hybrid DFT (HSE06) predicts that Ag$_{2}$SnTeS$_{2}$ (space group Cmc2$_{1}$, no. 36) has a computed smallest direct gap of 1.11 eV, a computed band-gap energy (incl. SOC) of 1.05 eV and a computed lowest direct energy gap with spin–orbit effects of 1.05 eV. r2SCAN+rVV10 predicts that CsNaNpTe$_{3}$ (space group P2$_{1}$/m, no. 11) has a magnitude of C$_{Q}$(Na) of 0.352 MHz and a frequency of the uppermost Na NQR line of 0.192 MHz.